DFT results

| crystal | symmetry | case | method | bulk modulus [GPa] | experiment |
|---|---|---|---|---|---|
| rhombohedral Tl3AsSe3 (thallium arsenic selenide) | R3m | - | DFT-r2SCAN | 18 | - |
| CsCl-type ruthenium aluminide | - | - | RPBE | 195 | bulk modulus = 208 GPa |
| cubic Laves phase Mo2Zr | - | on the r2SCAN structure | RPA | 195 | bulk modulus = 200.4 GPa (C15 Laves, polycrystal, sample with 5% Mo, corrected for porosity, ultrasonic pulse-echo) |
| hexagonal close-packed thallium | - | - | AM05 | 33 | bulk modulus = 35.9 GPa (298 K, isothermal) |